First-principles data

formula  symmetry  method  result
CsUO3Cl  P21/m  DFT-r2SCAN  average partial charge on cesium by Bader partitioning 0.90 e; average partial charge on uranium by Bader partitioning 2.98 e; average partial charge on oxygen by Bader partitioning -1.05 e; average partial charge on chlorine by Bader partitioning -0.74 e
Ca2MgGa6  P-3m1  DFT-r2SCAN  average partial charge on calcium by Bader partitioning 1.35 e; average partial charge on magnesium by Bader partitioning 1.46 e; average partial charge on gallium by Bader partitioning -0.69 e
Ba6Bi3P  P21/c  r2SCAN+rVV10  average partial charge on barium by Bader partitioning 1.26 e; average partial charge on bismuth by Bader partitioning -1.87 e; average partial charge on phosphorus by Bader partitioning -1.95 e
VCrAl  C2/m  DFT-r2SCAN  average partial charge on vanadium by Bader partitioning 0.33 e; average partial charge on chromium by Bader partitioning -0.39 e; average partial charge on aluminum by Bader partitioning 0.06 e
C12H14Cl2N2OSZn  P-1  r2SCAN+rVV10  average partial charge on nitrogen by Bader partitioning -1.34 e; average partial charge on hydrogen by Bader partitioning 0.10 e; average partial charge on zinc by Bader partitioning 1.26 e; average partial charge on carbon by Bader partitioning 0.13 e; average partial charge on oxygen by Bader partitioning -1.33 e; average partial charge on sulfur by Bader partitioning 1.24 e
Ca3Sn  P63/mmc  DFT-r2SCAN  average partial charge on calcium by Bader partitioning 1.15 e; average partial charge on tin by Bader partitioning -2.71 e
CsPbIBr2  P4/mbm  r2SCAN+rVV10  average partial charge on cesium by Bader partitioning 0.86 e; average partial charge on lead by Bader partitioning 1.14 e; average partial charge on iodine by Bader partitioning -0.63 e; average partial charge on bromine by Bader partitioning -0.68 e
Sr2ZnNbO6  P21/c  DFT-r2SCAN  average partial charge on strontium by Bader partitioning 1.64 e; average partial charge on zinc by Bader partitioning 1.48 e; average partial charge on niobium by Bader partitioning 2.79 e; average partial charge on oxygen by Bader partitioning -1.26 e
Li2UZr2S6  C2/m  DFT-r2SCAN  average partial charge on lithium by Bader partitioning 0.91 e; average partial charge on uranium by Bader partitioning 1.94 e; average partial charge on zirconium by Bader partitioning 2.04 e; average partial charge on sulfur by Bader partitioning -1.31 e
Ca2La2Sb2N  I4/mmm  r2SCAN+rVV10  average partial charge on calcium by Bader partitioning 1.36 e; average partial charge on lanthanum by Bader partitioning 1.53 e; average partial charge on antimony by Bader partitioning -1.93 e; average partial charge on nitrogen by Bader partitioning -1.91 e
Co3Rh4  I4/mmm  DFT-r2SCAN  average partial charge on cobalt by Bader partitioning 0.26 e; average partial charge on rhodium by Bader partitioning -0.20 e
Cs3WH7  Fmm2  DFT-r2SCAN  average partial charge on cesium by Bader partitioning 0.80 e; average partial charge on tungsten by Bader partitioning 1.46 e; average partial charge on hydrogen by Bader partitioning -0.55 e
HfCoNiPt  Pmmm  DFT-r2SCAN  average partial charge on hafnium by Bader partitioning 1.73 e; average partial charge on cobalt by Bader partitioning -0.18 e; average partial charge on nickel by Bader partitioning -0.29 e; average partial charge on platinum by Bader partitioning -1.25 e
Cs2AgScF6  Fm-3m  DFT-r2SCAN  average partial charge on cesium by Bader partitioning 0.92 e; average partial charge on silver by Bader partitioning 0.80 e; average partial charge on scandium by Bader partitioning 2.22 e; average partial charge on fluorine by Bader partitioning -0.81 e
Mg2Rh3Ga5  C2/c  DFT-r2SCAN  average partial charge on magnesium by Bader partitioning 1.60 e; average partial charge on rhodium by Bader partitioning -1.18 e; average partial charge on gallium by Bader partitioning 0.07 e
C22H22N6O4  P-1  r2SCAN+rVV10  average partial charge on carbon by Bader partitioning 0.44 e; average partial charge on hydrogen by Bader partitioning 0.14 e; average partial charge on oxygen by Bader partitioning -1.26 e; average partial charge on nitrogen by Bader partitioning -1.30 e